DFT results

r2SCAN+rVV10 gives the band of the O-H stretch of hydrogen-bonded OH bonded to Si (2 modes per cell) at the reacting site before the step Hf-O-H* + SiH(NMe2)3 → Hf-O-SiH(NMe2)2* + HNMe2 (earlier: HfCl4 binds at O-H and loses Cl as HCl, then H2O replaces the grafted group's Cl with OH, releasing HCl (three times)) on α-cristobalite SiO<sub>2</sub>(101) slab bearing 4.9 single silanols (≡Si-OH) per square nanometer of surface (cell area 1.6 nm²) a mean length of the stretching bonds of 0.983 Å, a Cartesian force constant between the bond's two atoms (along the bond) of 39.5 eV/Å² and a hydrogen-bond length from H to O of 1.77 Å.